Simulation summary

Formula & Space group & Functional & Bulk modulus B [GPa] \\
\hline
cubic YSn3Sb4 & Pm-3m & vdW-DF2 & 39 \\